First-principles data

La3ONS2 in C2/m, No. 12, carbon-on-oxygen substitution (C_{O}), in the growth environment that most promotes this defect by r2SCAN with HSE06 band edges (remark: further charges may be stable) → defect formation energy at the valence band maximum (q = +4) -5.23 eV, defect formation energy at the valence band maximum (q = +3) -3.23 eV, defect formation energy at the valence band maximum (q = +2) -1.82 eV, defect formation energy at the valence band maximum (q = +1) 0.38 eV, defect formation energy at the valence band maximum (q = 0) 3.25 eV, defect formation energy at the valence band maximum (q = -1) 4.98 eV
AgS2O6F2 in P21/c, No. 14, neutral fluorine vacancy (V_{F}), 4e site (0.11, 0.08, 0.44), under F-rich conditions by r²SCAN → formation energy before geometry optimization 3.91 eV, change in net magnetic moment -1 μB
CrB4 in Immm, No. 71, (001) surface, outermost layer 2 B, subsurface Cr by r²SCAN → work function φ 5.95 eV
NaYRuH6 in F-43m, No. 216, yttrium on the ruthenium site (Y_{Ru}) by r2SCAN with HSE06 band edges (remark: further charges may be stable) → charge-state transition level (+1/0) referenced to the VBM 3.24 eV, charge-state transition level (+1/0) under the CBM 0.71 eV
SrCuSn2 in Cmcm, No. 63, (110) surface, outermost layer Sr, subsurface Sn by r²SCAN → work function φ 3.10 eV
YIr2B2 in Fddd, No. 70, (001) surface, outermost layer 2 Ir, subsurface YB2 by r²SCAN → work function φ 4.34 eV
BaSrAu in I4mm, No. 107 by r2SCAN+rVV10 → out-of-plane distance between a layer's outermost nuclei 3.68 angstrom, single-layer strain on separation from the parent crystal -1.0 %, basal spacing of the crystal 7.31 angstrom, shortest interlayer contact 4.58 angstrom
RuTe2 in Pa-3, Sb on Te's site, in the growth that favours it most by r2SCAN with HSE06 band edges → defect formation energy at the valence band maximum (q = 0) 1.41 eV, defect formation energy at the valence band maximum (q = -1) 1.43 eV
HfTeS in Aem2 by r2SCAN+rVV10 → shortest Hf–S bond length 2.54 angstrom, shortest Hf–Te bond length 2.88 angstrom
Ca2Hf7O16 in R-3, No. 148, lithium-on-calcium substitution (Li_{Ca}) by r2SCAN with HSE06 band edges (remark: further charges may be stable) → no. of unpaired e⁻ (charge +2) 1, no. of unpaired e⁻ (charge +1) 0.00, no. of unpaired e⁻ (charge -1) 0.00
Sr2NbO3N in Cmcm, (100) surface, ending in O over Sr, from the bulk band edges by HSE06 → CBM depth below vacuum 1.88 eV
MgCdO2 in R3m, No. 160, oxygen vacancy (V_{O}), at (0, 0, 0.89) on Wyckoff site 3a, growth optimized to form this defect by r2SCAN with HSE06 band edges (remark: further charges may be stable) → formation energy with the Fermi level at midgap 0.04 eV